Simulation summary

Q: What does rev-vdW-DF2 give for a sheet of ZrPtSe4 in C2/m (2 layers)?
A: The electron affinity is 4.87 eV.

Q: What does DFT-HSE06 give for PdCuSn2 (11-20) in P-3m1 (t_film = 6.1 Å) (remark: doubtful)?
A: The work function is 4.17 eV.

Task: estimate the DFT-HSE06 result for an isolated sheet of SnS in Cmc21 (2L).
Answer: ionization potential 5.01 eV
In the lab, SnS (Pnma) shows an ionisation energy of 4.71 eV (single crystal, 300 K, XPS).

Task: estimate the vdW-DF3-opt1 result for the (10-10) surface of PdAu3Cu2In3 in P-62m (6.6 Å film).
Answer: work function 4.90 eV

Task: estimate the DFT-PBEsol result for Ca2Zn2AsPH2 in Cm.
Answer: energy of formation -0.70 eV per atom

Q: What does r2SCAN+D3(BJ)-ATM give for Ge substituting for In in TaRu2In in P4/mmm (1 in 8) (remark: doubtful: it includes the strain energy of another functional's geometry)?
A: The substitution energy is 0.72 eV.

Task: estimate the GW (G0W0 from PBEsol) result for Cu4C4N4Se3S in R3m.
Answer: calculated band gap 2.84 eV

Q: What does DFT-HSE06 give for a Se dopant on a S site (Se_S) in LaCu3S3 in R-3 (site fraction 1/12)?
A: The substitution energy is 0.23 eV.

Task: estimate the HISS result for a sheet of As2Te3.
Answer: electron affinity 4.18 eV

Task: estimate the HSE06+D3(BJ) result for Br substituting for Se in Hf2SnS5Se in P3m1 (1 in 4) (remark: doubtful).
Answer: net spin moment of the cell 0.500 μB and largest spin moment on one atom 0.070 μB

Q: What does DFT-r2SCAN give for a neutral vacant Zr site (Va_Zr) in Zr2Mo3Si4 in P21/c (vs. pure elements, 36 atoms/cell)?
A: The defect formation energy is 2.96 eV.

Task: estimate the HSE12 result for a neutral S vacancy (site 2 of 4) in Hf3VS8 in P2/m (24-atom cell).
Answer: net spin moment of the cell 4.004 μB and largest spin moment on one atom 1.814 μB

Task: estimate the LDA+U result for the (010) surface of Mg5VO6 in C2/m (9.0 Å film).
Answer: work function 2.64 eV

Task: estimate the r2SCAN+D3(BJ)-ATM result for a Sb dopant on a Ge site (Sb_Ge) in rhombohedral Zn2GeO4 (site fraction 1/6).
Answer: substitution energy 2.87 eV

Task: estimate the DFT-PBEsol result for CaYO4 in Cm.
Answer: volume 13.3 Å³ per atom

Q: What does PET-OMat-S (machine-learned potential) give for an As dopant on a Te site (As_Te) in Cs2Mn3Te4 in Ibam (site fraction 1/16) (remark: not the ground state)?
A: The substitution energy is 0.98 eV.